Simulation summary

PBEsol on HSE06 geometries run on silicon, Tiᵢ defect, charge +1, spin 3/2, about Td symmetry, nucleus: Ti with 10 Si at 2.47 to 2.77 Å, part of the defect and with the most spin (remark: transition-metal guests' couplings missed their lab check; much of the isotropic part may be the PAW potential's error; the orbital term is left out, and may be large) finished: isotropic part of the ⁴⁷Ti hyperfine tensor = 7.92 MHz
r2SCAN meta-GGA run on amorphous InGaZnO₄ with a low mass density of 5.24 g cm⁻³, Zn atom (bonded to 4 O; 2.51 Å from the defect) at interstitial H (charge -1; as H on metal; nearest metals In at 1.8 Å, Zn at 2.0 Å, Zn at 2.4 Å, Zn at 2.5 Å and In at 3.2 Å) (remark: such values missed their lab check; a learned potential made the glass; usually not the lowest form at this charge) finished: nuclear quadrupole coupling constant C_Q of ⁶⁷Zn = 16.1 MHz, η (EFG) = 0.66
r2SCAN+rVV10 run on Ce-doped polar orthorhombic HfO₂ (Pca2₁) with Ce on 12.5% of cation sites, coherently strained (111) film, -2% biaxial, disorder represented by one Hf₂₈Ce₄O₆₄ quasirandom cell, single ferroelectric domain, 1-axis long, 3-axis parallel to the fluorite-referenced polarization (remark: not checked against measurements) finished: elastic stiffness C11 = 415 GPa, elastic stiffness C22 = 412 GPa, elastic stiffness C33 = 398 GPa, elastic stiffness C23 = 150 GPa, elastic stiffness C13 = 145 GPa, elastic stiffness C12 = 176 GPa
HSE06 hybrid DFT run on germanium, nearest-neighbor B(Ge)–V(Ge) pair, at the measured lattice, charge 0, spin 1/2, about Cs symmetry, nucleus: Ge with 4 Ge at 2.44 to 2.47 Å, 4.11 Å from the atom with the most spin, mean of 2 alike (remark: sensitive to the k-mesh) finished: N↑ − N↓ in the atom's Voronoi cell = 0.037 electrons, integrated s spin density inside the atomic PAW sphere = 0.004 electrons, spin-up minus spin-down p occupation in the atom's PAW sphere = 0.018 electrons, d-projected spin magnetization within the atom's PAW sphere = 0.001 electrons
r2SCAN+rVV10 run on one adsorbed Cu atom on a (0001)-oriented Co substrate compressed by 1.5% along both in-plane directions (remark: this method missed its lab check on metal adatoms) finished: energy change on adsorbing an isolated atom on the surface (negative if bound) = -3.374 eV
harmonic transition-state theory on rev-vdW-DF2 run on the reaction MoF3* → MoF2* + F* on Mo(321) (remark: this method missed its lab check on barriers) finished: log10 of the forward rate coefficient in s⁻¹ at 200 °C = 12.1, log10 of the forward rate coefficient in s⁻¹ at 300 °C = 12.3, log10 of the forward rate coefficient in s⁻¹ at 400 °C = 12.5, log10 of the reverse rate constant in s⁻¹ at 300 °C, per site at unit coverages = 6.0
ωB97M-V without VV10//ωB97X-D3(BJ) run on gaseous SnCl(OH), name: chloro(hydroxo)tin finished: molecular dipole moment = 1.90 D
HSE06 hybrid DFT run on C (Fd-3m), vacancy of C, charge +1, spin 1/2, about C2v symmetry, nucleus: C with 3 C at 1.49 Å, 2.72 Å from the atom with the most spin, mean of 2 alike finished: A_iso(¹³C) = -22.8 MHz, ¹³C anisotropic hyperfine parameter b (A∥ = a + 2b) = -11.8 MHz, N↑ − N↓ in the atom's Voronoi cell = -0.115 electrons, integrated s spin density inside the atomic PAW sphere = -0.006 electrons, spin-up minus spin-down p occupation in the atom's PAW sphere = -0.068 electrons